First-principles data

Compound; Space group; System; Method; Remark; Result
CuAu-I ordered In0.5Ga0.5As; No. 115; V_In, ordered alloy, ground-state structure in each charge state; DD-r2SCAN; not checked against measurements; "E(0/-) - E_VBM 0.07 eV; pressure coefficient of the energy separation from the VBM up to the (0/-1) level -42 meV/GPa; pressure coefficient of the energy separation from the (0/-1) level up to the CBM 142 meV/GPa"
AlEt3 adsorbed on β-Si3N4(0001) with 6.0 F and 6.0 NH per nm²; -; undissociated, 0.67 molecules/nm²; HSE06-D3//r2SCAN+rVV10; "not checked against measurements; counts from the monomer, though the vapour can be largely dimers; at best metastable, as a reacted form is lower in r2SCAN+rVV10"; E_ads (negative for stable adsorption) -0.91 eV
4H-SiC; -; N_i, 4H polytype, charge +2, spin 1/2, about Cs symmetry, nucleus: Si with 4 C at 1.84 to 1.90 Å, 2.67 Å from the atom with the most spin; HSE06; the isotropic part lacks core polarization; "weakest principal silicon-29 hyperfine coupling -18.2 MHz; median-magnitude eigenvalue of A(²⁹Si) -19.1 MHz; ²⁹Si principal hyperfine coupling constant of largest magnitude -59.4 MHz"
low-density non-crystalline InGaZnO4 (mass density 4.75 g/cm³); -; "O atom (bonded to 1 In and 2 Ga; 3.75 Å from the defect) at interstitial H (charge +1; as a hydroxyl; nearest metals Ga at 2.5 Å, In at 2.8 Å, In at 2.9 Å, In at 3.0 Å and In at 3.0 Å)"; HSE06 on r2SCAN geometries; "such values missed their lab check; a learned potential made the glass; includes a lasting rearrangement of the glass"; nuclear quadrupole coupling constant C_Q of ¹⁷O 5.25 MHz
oxygen vacancy in amorphous indium–gallium–zinc oxide (In:Ga:Zn atomic ratio 1:4:1); -; 174-atom supercell, sample 4; HSE06 (relaxed in HSE06); "a learned potential made the glass; not checked against measurements"; minimax barrier for long-range diffusion starting at the lowest-energy site, charge state +2 1.13 eV
amorphous In-Ga-Zn oxide (In:Ga:Zn = 3:1:2); -; "O atom (bonded to 3 In and 1 Zn; to 2 In and 1 Zn without the defect; 2.93 Å from the defect) at interstitial H (charge -1; as H on metal; nearest metals Ga at 1.6 Å, Zn at 2.1 Å, In at 3.1 Å, Zn at 3.2 Å and In at 3.3 Å)"; LAK on r2SCAN geometries; "such values missed their lab check; a learned potential made the glass; usually not the lowest form at this charge; includes a lasting rearrangement of the glass"; nuclear quadrupole coupling constant C_Q of ¹⁷O -2.59 MHz
gas-phase reaction Al(N(CH3)2)2(EtCp) → Al(cyclo[C(CHCH3)CHCHCHCH])(N(CH3)2) + HN(CH3)2; -; -; rev-vdW-DF2//PBE0-D3(BJ); not checked against measurements; ΔrH(298 K) 208.4 kJ mol⁻¹
gas-phase reaction Zn(OiPr)2 → Zn(OiPr) + OiPr; -; -; a collision-limit estimate on ωB97M-V//PBE0-D3(BJ); not checked against measurements; "log10(k∞,max/s⁻¹) at 200 °C -19.6; log10(k∞,max/s⁻¹) at 300 °C -12.7; log10(k∞,max/s⁻¹) at 400 °C -7.8"
gas-phase dissociative ionization e⁻ + BH(OMe)2 → BH(OMe)⁺ + OCH3 + 2 e⁻; -; -; CCSD(T)//ωB97X-D3(BJ); not checked against measurements; thermochemical reaction threshold ΔE(0 K) 12.18 eV
neutral Al atom interacting with a neutral Tc atom in vacuum; -; lowest-lying state found, measured from the free-atom dissociation limit; scalar-relativistic MP2; not checked against measurements; "pair potential V(r) at r = 0.25 Å 6293.3 eV; pair potential V(r) at r = 0.3 Å 4108.1 eV; pair potential V(r) at r = 0.35 Å 2837.7 eV; pair potential V(r) at r = 0.4 Å 2043.7 eV; pair potential V(r) at r = 0.45 Å 1483.0 eV; pair potential V(r) at r = 0.5 Å 1078.5 eV"
gaseous MoCpCl(CO); -; name: carbonylchloro(cyclopentadienyl)molybdenum; ωB97M-V without VV10//ωB97X-D3(BJ); -; dipole moment μ 4.27 D
cubic BN; -; nearest-neighbor O_N–V_N pair, charge 0, atom: B with 2 N at 1.69 Å and 1 B at 1.71 Å, 2.4 Å from the defect; HSE06 ΔSCF on r2SCAN geometries; such values missed their lab check, which had only other elements; B 1s core-level shift (CLS) referenced to the ideal bulk crystal -1.96 eV